According to r2SCAN+rVV10, a 4-layer stack of MoSe2 in AbA BaB AbA BaB stacking (sites lettered from the bottom, anions in capitals) (remark: not checked against measurements) has a share of the conduction band minimum on layer 1 from the bottom of 14 %, a share of the conduction band minimum on layer 2 from the bottom of 36 %, a share of the conduction band minimum on layer 3 from the bottom of 36 % and a share of the conduction band minimum on layer 4 from the bottom of 14 %.

According to r2SCAN+rVV10, AbA/CaC/AbA/BaB-stacked 4-layer MoS2 (sites lettered from the bottom, anions in capitals) (remark: not checked against measurements) has a share of the conduction band minimum on layer 1 from the bottom of 0.00 %, a share of the conduction band minimum on layer 2 from the bottom of 100 %, a share of the conduction band minimum on layer 3 from the bottom of 0.00 % and a share of the conduction band minimum on layer 4 from the bottom of 0.00 %.

According to rev-vdW-DF2 with spin-orbit coupling, a 4-layer stack of InSe in AbbA CaaC AbbA BaaB stacking (sites lettered from the bottom, anions in capitals) (remark: not checked against measurements) has a share of the conduction band minimum on layer 1 from the bottom of 24 %, a share of the conduction band minimum on layer 2 from the bottom of 26 %, a share of the conduction band minimum on layer 3 from the bottom of 27 % and a share of the conduction band minimum on layer 4 from the bottom of 23 %.

According to r2SCAN+rVV10, a 4-layer stack of BN in Ab Ca Ac Cb stacking (sites lettered from the bottom, anions in capitals) (remark: not checked against measurements) has a share of the conduction band minimum on layer 1 from the bottom of 14 %, a share of the conduction band minimum on layer 2 from the bottom of 36 %, a share of the conduction band minimum on layer 3 from the bottom of 36 % and a share of the conduction band minimum on layer 4 from the bottom of 14 %.

According to rev-vdW-DF2 with spin-orbit coupling, a 4-layer stack of WSe2 in AbA BcB CaC AbA stacking (sites lettered from the bottom, anions in capitals) (remark: not checked against measurements) has a share of the conduction band minimum on layer 1 from the bottom of 31 %, a share of the conduction band minimum on layer 2 from the bottom of 41 %, a share of the conduction band minimum on layer 3 from the bottom of 22 % and a share of the conduction band minimum on layer 4 from the bottom of 6 %.

According to r2SCAN+rVV10, a 4-layer stack of H-MoTe2 in AbA BcB CbC BaB stacking (sites lettered from the bottom, anions in capitals) (remark: not checked against measurements) has a share of the conduction band minimum on layer 1 from the bottom of 20 %, a share of the conduction band minimum on layer 2 from the bottom of 38 %, a share of the conduction band minimum on layer 3 from the bottom of 34 % and a share of the conduction band minimum on layer 4 from the bottom of 8 %.

According to HSE06 on r2SCAN+rVV10 geometries, AbA-BcB-CaC-AbA stacked 4-layer WS2 (sites lettered from the bottom, anions in capitals) (remark: not checked against measurements) has a share of the conduction band minimum on layer 1 from the bottom of 100 %, a share of the conduction band minimum on layer 2 from the bottom of 0.00 %, a share of the conduction band minimum on layer 3 from the bottom of 0.00 % and a share of the conduction band minimum on layer 4 from the bottom of 0.00 %.